DFT results

We ran PET-OMAD-S (machine-learned potential) on ordered Zn0.5Hg1.5GeTe4 [C2] and found that its polycrystalline transverse sound velocity is 1.515 km/s and its Debye temperature ΘD from the average sound velocity is 160.0 K.
When SrIrRhO6 [P312] is calculated with MACE-MPA-0 (machine-learned potential), the polycrystalline transverse sound velocity is 2.235 km/s and the Debye temperature ΘD from the average sound velocity is 305.8 K.
We ran PET-OMat-S (machine-learned potential) on Ni8Cu2Au [C2/m] and found that its polycrystalline transverse sound velocity is 2.571 km/s and its Debye temperature ΘD from the average sound velocity is 379.4 K.
We ran DFT-PBEsol on NbV2W9 [Immm] and found that its polycrystalline transverse sound velocity is 2.792 km/s and its Debye temperature ΘD from the average sound velocity is 373.9 K.